compound, symmetry, system, theory, remark, result
α-cristobalite SiO2(101) slab with 4.9 Si-H terminations per nm² of surface, -, "reaction Ru(tmm)(CO)3 → Ru(tmm)(CO)2* + CO (Ru(tmm)(CO)3 = tricarbonyl(trimethylenemethane)ruthenium), supercell area of 1.63 nm²", rev-vdW-DF2//r2SCAN+rVV10, not checked against measurements, "overall reaction energy, separated reactants to separated products 1.35 eV"
amorphous InGaZnO4 quenched at 270 K/ps, -, "O atom (bonded to 2 Ga and 2 Zn at 1.88 to 2.43 Å), defect-free, melt-quenched sample 4", r²SCAN, such values missed their lab check; a learned potential made the glass, ¹⁷O quadrupolar coupling constant C_Q 4.57 MHz; asymmetry parameter of the nuclear quadrupole interaction 0.82
"titanium cluster containing 2 atoms, supported on ruthenium(0001)", -, "lowest-energy structure found, unreacted with the surface", RPBE, the same calculation in r2SCAN+rVV10 missed its lab check, "energy gain per atom on clustering of isolated adatoms (positive if clustering is favorable) -0.05 eV; energy to remove one atom from the cluster as an isolated adatom -0.10 eV; E_form per atom (vs. bulk metal) -0.75 eV; per-atom atomisation energy of the adsorbed cluster into gas-phase atoms, leaving the clean slab 5.56 eV"
monoclinic HfO2, P21/c, "P on Hf's site, charge +1, P relaxed off the site, no free-carrier scattering, 1e20 defects/cm³", PBEsol (partly with r2SCAN force constants) + T-matrix and Boltzmann transport, the same calculation in r2SCAN missed its lab check on dopants that give free carriers; the defect's scattering is probably a little low; the host's anharmonic force constants fit less well than usual, mean phonon relaxation rate due to defect scattering at 1.5 THz 22 ns⁻¹; mean phonon relaxation rate due to defect scattering at 2 THz 91 ns⁻¹; mean phonon relaxation rate due to defect scattering at 3 THz 110 ns⁻¹; mean phonon relaxation rate due to defect scattering at 4 THz 120 ns⁻¹; mean phonon relaxation rate due to defect scattering at 6 THz 130 ns⁻¹; mean phonon relaxation rate due to defect scattering at 8 THz 170 ns⁻¹